Task: estimate the ωB97M-V//ωB97X-D3(BJ) result for the post-reactive complex for RhCl(CO)<sub>2</sub> + SiH<sub>2</sub>Cl<sub>2</sub> → RhH(CO)<sub>2</sub> + SiHCl<sub>3</sub> (ligand exchange, gas phase) (singlet state) (remark: not checked against measurements).
Answer: enthalpy at 298 K relative to the separated reactants -111.5 kJ/mol

Task: estimate the DLPNO-CCSD(T)/CBS//B3LYP-D4 plus ωB97M-V/SMD solvation result for the aqueous reaction CH3C(O)OOH + H16OSi10 (SMILES O[Si]12[SiH2][SiH]3[SiH2][SiH]([SiH2][SiH]([SiH2]3)[SiH2]1)[SiH2]2) → CH3COOH + H16O2Si10 (SMILES O[Si]12O[SiH2][SiH]3[SiH2][SiH]([SiH2][SiH]([SiH2]3)[SiH2]1)[SiH2]2) (1 M undissociated species in pure water, implicit solvent only) (remark: checked against only a few measurements).
Answer: Gibbs energy of reaction at 25 °C -505.4 kJ/mol

Q: What does PBEsol on HSE06 geometries give for Mg at a substitutional site in Si (silicon) (charge +1, spin 3/2, about Td symmetry, nucleus: Si with 4 Si at 2.35 to 2.36 Å, 7.73 Å from the atom with the most spin, mean of 12 alike) (remark: a mean over unlike nuclei or directions; the isotropic part lacks core polarization)?
A: The isotropic ²⁹Si hyperfine coupling a is -1.70 MHz and the axial ²⁹Si hyperfine coupling b (A∥ = a + 2b) is -0.78 MHz.

Q: What does LDA give for In-substituted wurtzite Al<sub>0.75</sub>Sc<sub>0.25</sub>N (2.08% cation-site substitution) (stress-free, Al<sub>35</sub>Sc<sub>12</sub>InN<sub>48</sub> SQS supercell, one configuration) (remark: the same calculation in r2SCAN+rVV10 missed its lab check)?
A: The optical permittivity perpendicular to c is 5.19 and the optical permittivity along c is 5.46.

Task: estimate the rev-vdW-DF2 result for the step in which adsorbed H<sub>2</sub>O and adsorbed Cl react to give adsorbed HCl and adsorbed OH on Co(0001) (remark: this method missed its lab check).
Answer: activation barrier from the separately adsorbed reactants 1.22 eV

Task: estimate the r2SCAN+rVV10 result for the removal of one surface atom as SiF4(g) on rearranged form of amorphous Si3N4 with F and NH, after replacing 3.4 N per nm² by 3 F each (1.16 nm² supercell) (remark: not checked against measurements; a rebuilt layer, which a real surface needn't reach; an upper bound; one patch of a glass that a learned potential made).
Answer: removal energy (at the easiest site found, with any ligands taken from the surface) 3.65 eV

Q: What does transition-state theory on HSE06-D3(BJ)//r2SCAN+rVV10 give for the reaction MoO2Cl2 → MoO2Cl* + Cl* at a full inhibitor layer of (dimethylamino)trimethylsilane (bound by SiMe3(NMe2) + H* → SiC3H9* + C2H7N; 3.4 per nm²), less one molecule per cell, on amorphous InGaZnO4 with 6.9 OH per nm² (1.16 nm² cell, gas at 10 Pa) (remark: not checked against measurements; one patch of a glass that a learned potential made; the product can fall back, so it assumes a further step that takes 1 s; the slab has a lower form; with estimated vibrations)?
A: The log10 of the net rate per site in s⁻¹, ignoring competing reactions (250 °C) is 4.2, the log10 of the net rate per site in s⁻¹, ignoring competing reactions (400 °C) is 1.4 and the log10 of the net rate per site in s⁻¹, ignoring competing reactions (550 °C) is -1.2.

Task: estimate the r2SCAN result for the Σ11 (441)/(-2-25)[1-10] asymmetric tilt grain boundary in rock-salt MgO (remark: not checked against measurements).
Answer: grain boundary energy 2.675 J/m² and excess volume per area 0.95 Å

Task: estimate the PBEsol ΔSCF on r2SCAN+rVV10 geometries result for an N atom (in C6H19N3Sb; bonded to 2 C and Sb; accepting an H bond from O) of reacted Sb(NMe2)3 (turned into C6H19N3Sb (with H from the slab, on O)) on silanol-terminated SiO<sub>2</sub> (α-cristobalite, (101) face) with 4.9 single ≡Si–OH sites per nm² (coverage 0.61 × 10¹⁴ cm⁻²) (remark: not checked against measurements; other products may be lower; less sure, as electrons probably drifted into a level that the hole pulls down).
Answer: core-level N 1s binding-energy shift (relative to N bonded to 2 C and Sb in gaseous Sb(NMe2)3) 0.75 eV

Task: estimate the transition-state theory on optB88-vdW//r2SCAN+rVV10 result for tetrakis(dimethylamido)hafnium adsorbed on a full inhibitor layer of benzenethiol (bound by PhSH + OH* → C6H5S* + H2O; 4.2 per nm²), less one molecule per cell, on amorphous HfO<sub>2</sub> film surface with an areal OH density of 6.7/nm² (in-plane cell area 1.19 nm², pressure of the gas 10 Pa) (remark: not checked against measurements; one patch of a glass that a learned potential made; with estimated vibrations).
Answer: log10 of the equilibrium fractional coverage by the intact molecule, ignoring reactions (250 °C) -5.0

Task: estimate the r2SCAN+rVV10 result for the etch step HF(g) → F (on 3 Pd) + H (on 3 Pd) (HF breaking its H-F bond) on clean Pd(111) (1.05 nm² supercell) (remark: not checked against measurements; r2SCAN+rVV10's magnetism here may be an artefact).
Answer: adsorption energy before reaction (negative if bound) -0.28 eV and reaction energy (from the separated reactants to the product) -0.34 eV

Task: estimate the rev-vdW-DF2//r2SCAN+rVV10 result for the reaction Ga* + 3 F* + 2 Sn(acac)2(g) → Ga vacancy + GaF(acac)2(g) + 2 SnF(acac)(g) at a top Ga atom (originally bonded to 5 F) on GaF<sub>3</sub>(01-12) (5-fold-coordinated site) (2.01 nm² supercell) (remark: r2SCAN+rVV10 missed its lab check on which materials etch).
Answer: overall reaction energy per atom removed 2.37 eV

Q: What does harmonic transition-state theory on optB88-vdW//rev-vdW-DF2 give for the reaction CCHCHCCCO* → CCHCHCC* + CO* on Rh(211) (remark: the same calculation in rev-vdW-DF2 missed its lab check on barriers)?
A: The log10 of the forward rate constant in s⁻¹ (200 °C) is 11.5, the log10 of the forward rate constant in s⁻¹ (300 °C) is 11.9, the log10 of the forward rate constant in s⁻¹ (400 °C) is 12.2 and the log10 of the backward rate constant in s⁻¹ (300 °C, per site at unit coverages) is -0.1.

Q: What does HSE06 give for monoclinic NbRh (P2/m) (remark: not checked against measurements; the lattice has imaginary phonons at 295 K in one or more functionals; this method has a lower state, which isn't used)?
A: The Fermi surface area summed over both spins is 38.0 Å⁻², the mean Fermi velocity is 5.52 ×10⁵ m/s and the density of states at the Fermi level is 0.778 states/(eV atom).

Q: What does r2SCAN-D4//ωB97X-D3(BJ) give for the gas-phase dissociative electron attachment e⁻ + Si(CH2Ph)F3 → SiF3⁻ + CH2Ph (remark: not checked against measurements)?
A: The thermochemical threshold energy at 0 K is 1.25 eV.

Q: What does CCSD(T)//ωB97X-D3(BJ) give for gaseous GeF2Br2 (name: dibromodifluorogermane) (remark: not checked against measurements)?
A: The adiabatic ionization energy is 11.22 eV, the vertical electron affinity is 0.62 eV, the adiabatic electron affinity is 1.98 eV and the anion vertical detachment energy is 3.51 eV.